When Ta2O5 (space group Cmmm) (+1.6% biaxial strain in the (001) plane) is calculated with DFT (PBEsol), the longest distance from Ta to its first shell of neighbours is 2.232 Å and the strain normal to the (001) plane is -0.171 %.